First-principles data

r2SCAN+rVV10 and r2SCAN predicts that AsBiOSr4 in #107 has a maximum thickness-shear electromechanical coupling coefficient k² of 1.7 %, a largest effective transverse piezoelectric coefficient of a clamped film of 0.26 C/m² and an energy harvesting figure of merit in the optimum orientation of 0.51 GPa.

r2SCAN gives GeO8WY2 in #82 a Fröhlich α (electrons) of 5.42, a conduction-band polaron binding energy of 346 meV and a mean polar LO phonon energy of 60 meV.